delta-tungsten mononitride, +1.5% (0001) biaxial strain by DFT (PBE) => density of electronic states g(E) within roughly 0.2 eV on either side of the Fermi level 0.515 states/eV per atom, average electron speed at the Fermi level 6.927 10⁵ m/s, E(ε) − E(0) 8.270 meV/atom, half-trace of the in-plane stress tensor (compression negative) 9.042 GPa
BrSbTa, atomically thin sheet by DFT (r2SCAN) => density of electronic states g(E) within roughly 0.2 eV on either side of the Fermi level 0.570 states/eV per atom
In<sub>4</sub>O<sub>4</sub>SSe (Pmmm), +1% (001) biaxial strain by DFT (PBEsol) (remark: doubtful) => density of electronic states g(E) within roughly 0.2 eV on either side of the Fermi level 0.027 states/eV per atom
MoReS<sub>4</sub> (Cm) by DFT-LDA => density of electronic states g(E) within roughly 0.2 eV on either side of the Fermi level 0.438 states/eV per atom
ordered W<sub>0.5</sub>Mo<sub>0.5</sub>C (P6<sub>3</sub>/mmc), under biaxial strain of +1.5% in the (0001) plane, other dimensions fixed by DFT (PBEsol) => density of electronic states g(E) within roughly 0.2 eV on either side of the Fermi level 0.306 states/eV per atom, E(ε) − E(0) 12.34 meV/atom, half-trace of the in-plane stress tensor (compression negative) 12.36 GPa
CoRuSi<sub>4</sub> (P4/mmm), at p = 16 GPa by DFT-LDA => density of electronic states g(E) within roughly 0.2 eV on either side of the Fermi level 0.355 states/eV per atom
TaVSe5 (I4mm) by TPSS => density of electronic states g(E) within roughly 0.2 eV on either side of the Fermi level 0.514 states/eV per atom, electron spin polarization in an energy window around E<sub>F</sub> 46.67 %, maximum spin magnetic moment on a single atom 1.049 μ_B
Ge<sub>2</sub>SrZn<sub>2</sub> (I4/mmm), under biaxial strain of +2% in the (001) plane, other dimensions fixed by DFT (r2SCAN) => density of electronic states g(E) within roughly 0.2 eV on either side of the Fermi level 0.179 states/eV per atom, E(ε) − E(0) 6.879 meV/atom, half-trace of the in-plane stress tensor (compression negative) 2.670 GPa
Fe3Pt2Co3 (P-4m2) by DFT-LDA => density of electronic states g(E) within roughly 0.2 eV on either side of the Fermi level 1.100 states/eV per atom, electron spin polarization in an energy window around E<sub>F</sub> -43.87 %, maximum spin magnetic moment on a single atom 2.646 μ_B
Nd2ZnVO6 (P4/mmm) by DFT (PBEsol) => density of electronic states g(E) within roughly 0.2 eV on either side of the Fermi level 1.713 states/eV per atom, electron spin polarization in an energy window around E<sub>F</sub> 94.81 %, maximum spin magnetic moment on a single atom 3.044 μ_B
FNa<sub>2</sub> (P-3m1) by PBE+SOC => density of electronic states g(E) within roughly 0.2 eV on either side of the Fermi level 0.152 states/eV per atom, average electron speed at the Fermi level 8.513 10⁵ m/s
C<sub>2</sub>HfTa (P4/mmm) by DFT (r2SCAN) => density of electronic states g(E) within roughly 0.2 eV on either side of the Fermi level 0.249 states/eV per atom, average electron speed at the Fermi level 8.556 10⁵ m/s
monoclinic Ru2FeNi (C2/m, monoclinic), +1.2% (001) biaxial strain by PW91 => density of electronic states g(E) within roughly 0.2 eV on either side of the Fermi level 1.146 states/eV per atom, average electron speed at the Fermi level 3.571 10⁵ m/s, electron spin polarization in an energy window around E<sub>F</sub> -5.04 %, maximum spin magnetic moment on a single atom 2.406 μ_B
CdI2-type platinum(IV) selenide, -1% (0001) biaxial strain by PBE+D3(BJ) => density of electronic states g(E) within roughly 0.2 eV on either side of the Fermi level 0.244 states/eV per atom, E(ε) − E(0) 2.397 meV/atom, half-trace of the in-plane stress tensor (compression negative) -1.949 GPa
B<sub>8</sub>CrMn (P2/m) by WC => density of electronic states g(E) within roughly 0.2 eV on either side of the Fermi level 0.208 states/eV per atom, electron spin polarization in an energy window around E<sub>F</sub> 33.42 %, maximum spin magnetic moment on a single atom 0.549 μ_B
Nb2CrSi6 (C222) by WC => density of electronic states g(E) within roughly 0.2 eV on either side of the Fermi level 0.422 states/eV per atom